{"compound": "ZnGaInO4", "space_group": "P2/m", "system": "(O_i–Hf_In) defect complex, cation-ordered structure, lowest-energy configuration for each charge state", "method": "hybrid DFT (HSE06)", "remark": "not checked against measurements", "lowest principal value of the elastic dipole tensor for q = +1, EF = E_VBM (positive = expansive) [eV]": 4.5, "median eigenvalue of Pij for q = +1 and EF = Ev (positive = lattice expansion) [eV]": 6.6, "P1 in the +1 charge state for EF = Ev (elastic dipole principal values ordered P1 ≥ P2 ≥ P3, positive for dilatation of the crystal) [eV]": 19.6}
{"compound": "surface step MoCl5* + Si* → MoCl4* + SiCl* on the (321) face of molybdenum", "method": "r²SCAN+rVV10//rev-vdW-DF2", "remark": "the same calculation in rev-vdW-DF2 missed its lab check; the barrier may be far too high, as the path may not begin at the reactant's lowest pose; only an estimate, as no saddle converged", "activation barrier with respect to the separately adsorbed reactants [eV]": 2.35}
{"compound": "clean Si(001)-2x1", "system": "reaction GeH4(g) → GeH3* + H* (dissociative adsorption) at neighbouring atoms of two dimers in one row (bare Ge and bare Ge), lateral cell area of 2.36 nm²", "method": "transition-state theory on HSE06-D3(BJ)//r²SCAN+rVV10", "remark": "r2SCAN+rVV10 missed its lab check on barriers; a state with two lone dangling bonds may have a lower, spin-polarized form", "log10 r (r in s⁻¹ per free site), from the gas phase at 1 Torr and 400 °C": 1.5, "log10 r (r in s⁻¹ per free site), from the gas phase at 1 Torr and 600 °C": 1.9, "log10 r (r in s⁻¹ per free site), from the gas phase at 1 Torr and 800 °C": 2.1, "log10 r (r in s⁻¹ per free site), from the gas phase at 1 Torr and 1000 °C": 2.4, "log10(k/s⁻¹) from the adsorbed state at 400 °C": 7.3, "log10(k/s⁻¹) from the adsorbed state at 600 °C": 8.3}
{"compound": "B2 TiOs", "space_group": "Pm-3m", "system": "r2SCAN structure", "method": "LAK", "Sharvin conductance per unit area through the (001) plane [×10¹⁵ S/m²]": 0.278, "Sharvin conductance per unit area through the (110) plane [×10¹⁵ S/m²]": 0.280, "Sharvin conductance per unit area through the (111) plane [×10¹⁵ S/m²]": 0.281}
{"compound": "the reaction RhH(PF3)3* → RhH(PF3)2* + PF3* on Al/Rh-terminated RhAl(110)", "method": "RPBE//rev-vdW-DF2", "remark": "this method puts whole depositions too far uphill", "ΔEr (each adsorbed species calculated separately) [eV]": -0.88}
{"compound": "bare W(110)", "system": "reaction HfCl4 → HfCl3* + Cl* at a full inhibitor layer of p-toluidine (bound by toluidine → C7H8N* + ½ H2; 2.0 per nm²), 1.48 nm² cell, gas at 10 Pa", "method": "transition-state theory on rev-vdW-DF2//r²SCAN+rVV10", "remark": "not checked against measurements; an unconfirmed saddle; the product can fall back, so it assumes a further step that takes 1 s; with estimated vibrations", "lg(r_net / s⁻¹) per site, competing pathways excluded, T = 150 °C": -7.9, "lg(r_net / s⁻¹) per site, competing pathways excluded, T = 250 °C": -9.0, "lg(r_net / s⁻¹) per site, competing pathways excluded, T = 350 °C": -9.8}
{"compound": "interlayer of hydrogen (8.2 atoms/nm²) sandwiched between the Al-terminated and Al2-terminated (110) surfaces of θ-phase CuAl2", "system": "stack order bottom → top, close-packed rows ∥", "method": "r²SCAN + Landauer transport", "remark": "this method missed its lab check on sharp joins of pure metals; an idealized interface", "specific resistance (resistance × area) [fΩ m²]": 0.690, "1 − T̄ (T̄ = mean electron transmission probability) [%]": 38.2, "ballistic Landauer conductance per unit area [×10¹⁵ S/m²]": 0.5534}
{"compound": "polar orthorhombic (Pca21) HfO2 with Gd on 6.25% of the cation sites and Nb on 6.25% of the cation sites", "system": "stress-free, one quasi-random Hf28Gd2Nb2O64 cell", "method": "hybrid DFT (HSE06)", "remark": "not checked against measurements; 4f levels left out", "calculated bandgap (counting any defect levels) [eV]": 4.75}
{"compound": "sublimation reaction 1/2 Ga2Cl4H2(s) = GaCl2H(g)", "system": "molecular crystal, space group C2/c, Z = 2 in the primitive cell", "method": "rev-vdW-DF2", "remark": "this method missed its lab check on differences between like compounds; this functional's sublimation energies depend on the pseudopotentials", "static energy of sublimation ΔE_sub, phonons and molecular vibrations excluded [kJ/mol]": 87.8, "ΔH_sub(298 K) [kJ/mol]": 82.4}
{"compound": "Zr(NEtMe)4 adsorbed on amorphous SiO2 with 4.1 Si-CH3 per nm²", "system": "adsorbed without dissociation, 0.69/nm²", "method": "rev-vdW-DF2//r²SCAN+rVV10", "remark": "not checked against measurements; one small patch, and a learned potential made the glass", "adsorption energy, defined as E(adsorbate/surface) − E(surface) − E(free adsorbate) [eV]": -0.79}
{"compound": "In_Hf near the a-HfO2/a-InGaZn4O7 interface", "system": "0.7 Å from interface 1 in a-HfO2, coordinated by 5 O", "method": "hybrid DFT (HSE06)", "remark": "one site in one model; a metastable level; this method missed its lab check; includes rebonding", "ΔQ (0/-1) [amu^½ Å]": 9.3}
{"compound": "substitutional N at the O site in a-InGaZnO with In:Ga:Zn = 1:3:2", "system": "charge -1, as a nitride ion, with N bonded to Ga at 1.81 Å, Ga at 1.83 Å, Ga at 1.84 Å", "method": "DFT (r2SCAN)", "remark": "a learned potential made the glass", "highest local vibrational mode frequency of the defect (harmonic, frozen host) [cm⁻¹]": 853, "atoms-in-molecules (AIM) charge on that nitrogen atom [e]": -1.66}
{"compound": "L12 Ir3Ti", "method": "DFT (r2SCAN)", "length of lattice vector a [Å]": 3.8514, "experiment": "a = 3.845 Å (AuCu3 type)"}
{"compound": "N solute atom in the Σ9 (221)/[1-10] symmetric tilt GB of face-centred cubic Ir", "system": "1 solute atom per 0.89 nm²", "method": "RPBE", "remark": "only its sign in r2SCAN was checked against measurements", "Rice-Wang change in cleavage work per impurity atom (negative when embrittling), impurity left in place on cleavage [eV]": -2.08}
{"compound": "gaseous PbCl", "method": "ωB97M-V//PBE0-D3(BJ)", "remark": "spin-orbit coupling is treated only roughly", "electronic ground-state spin multiplicity": 2}
{"compound": "bcc Ta(110) / bcc Mo(110) junction", "system": "from bottom to top, strain no more than 2.4%, close-packed rows aligned", "method": "PBEsol + Landauer transport", "remark": "the same calculation in r2SCAN missed its lab check; an idealized interface", "specific resistance (resistance × area) [fΩ m²]": 0.666, "electron reflection coefficient R (mean), bottom Ta side incidence [%]": 59.3, "R̄ (incident from top Mo) [%]": 37.4, "ballistic Landauer conductance per unit area [×10¹⁵ S/m²]": 0.7265}
{"compound": "gaseous YBr2(NH2)⁺", "system": "doublet, cation of: amidodibromoyttrium", "method": "ωB97X-D3(BJ)", "maximum Hirshfeld atomic spin population for Br": 0.17, "Hirshfeld Nα − Nβ for the amido ligand": 0.82}
{"compound": "V_O in a-In-Ga-Zn-O (In:Ga:Zn = 2:1:1)", "system": "O environment 3In + 1Zn, 6-site mean", "method": "hybrid DFT (HSE06)", "remark": "a learned potential made the glass; not checked against measurements", "lowest vacancy hopping barrier for a single hop in the +2 charge state [eV]": 0.58}
{"compound": "wurtzite AlN", "space_group": "P63mc", "system": "Cl on N's site, charge +1, spin 1/2, about Cs symmetry, nucleus: N with 4 Al at 1.85 to 1.90 Å, 3.21 Å from the atom with the most spin", "method": "r²SCAN on HSE06 geometries", "remark": "in a test radical the isotropic part was over 25% off the all-electron value", "¹⁴N Fermi contact hyperfine constant [MHz]": 33.0, "nitrogen-14 anisotropic hyperfine parameter (A∥ − a)/2 [MHz]": 2.43}
{"compound": "Hf0.5Zr0.5O2 (polar orthorhombic, No. 29) doped with Lu and Nb on 12.5% and 12.5% of the cation sites respectively", "system": "σ = 0, Hf12Zr12Lu4Nb4O64 SQS (one configuration), monodomain, direction 1 = longest axis, direction 3 = +P defined from the fluorite structure", "method": "DFT (LDA)", "remark": "not checked against measurements", "elastic constant C44 [GPa]": 87, "elastic constant C55 [GPa]": 92, "elastic constant C66 [GPa]": 132}
{"compound": "wurtzite GaN", "space_group": "P63mc", "system": "point defect Co_i, charge +1, spin 1, about C3v symmetry, nucleus: Ga with 4 N at 1.94 to 1.97 Å, 3.98 Å from the atom with the most spin, mean of 3 alike", "method": "PBEsol on HSE06 geometries", "nuclear quadrupole coupling constant (NQCC) of gallium-69 [MHz]": 8.08, "∫(ρ↑ − ρ↓) dV over the atom's Voronoi cell [electrons]": 0.007}
{"compound": "gas-phase dissociation Si(OMe)2(OtBu) → Si(OMe)(OtBu) + OCH3", "method": "B2GP-PLYP-D3(BJ)//ωB97X-D3(BJ)", "remark": "not checked against measurements", "BDE at 0 K [eV]": 2.88}
{"compound": "Al in place of Ga at the 180° domain wall on (10-10) in wurtzite GaN", "system": "the zigzag inversion boundary IDB*, charge 0, one defect per 99 Å² of wall, wall moving held flat", "method": "r²SCAN+rVV10", "remark": "not checked against measurements", "activation energy of the single wall step that crosses the defect, taken in the easier direction [eV]": 3.519, "activation energy of the single wall step that crosses the defect, taken in the harder direction [eV]": 3.541, "highest overall energy barrier for domain-wall motion past the defect in the easier direction [eV]": 3.519, "overall barrier to wall passage through the defect, higher-barrier direction [eV]": 3.541, "clean-wall barrier for an equal wall area [eV]": 3.439}
{"compound": "W_Se + V_Se (same atomic plane) in a free-standing 2H-WSe2 ML", "method": "hybrid DFT (HSE06)", "remark": "not checked against measurements", "formation energy when neutral (from bcc W and solid Se) [eV]": 8.51, "E_form of the neutral defect, W-rich [eV]": 6.57, "E_form of the neutral defect, Se-rich [eV]": 10.46}